DFT results

Task: estimate the r²SCAN result for CaWN2 (calcium tungsten nitride) [P21/m].
Answer: share of the positive part of the expansion at 300 K that modes with a negative Grüneisen parameter cancel, by r2SCAN 0.00 % and mean linear thermal expansion at 300 K in the full quasi-harmonic approximation by r2SCAN 7.5 10⁻⁶/K

Q: What does r2SCAN+rVV10 give for ordered VI2.5Br0.5 [Pmmn]?
A: The formation energy is -0.76 eV per atom.